Calculated properties

formula, system, functional, remark, highest harmonic vibrational frequency of H [cm⁻¹], QTAIM charge of H [e]
interstitial hydrogen in amorphous InGaZnO4 quenched at 3 K/ps, "H bound to Zn/In at 1.58/2.08 Å, q = -1, no O closer to H than the one at 2.45 Å", DFT-r2SCAN, a learned potential made the glass; this method's wavenumbers just missed their lab check, 1687, -0.41
interstitial H in amorphous In-Zn oxide (In:Zn = 2:1), "charge -1, with H bonded to Zn at 1.81 Å, In at 1.85 Å, and 2.52 Å from the nearest O", DFT-r2SCAN, a learned potential made the glass; this method's wavenumbers just missed their lab check, 1484, -0.45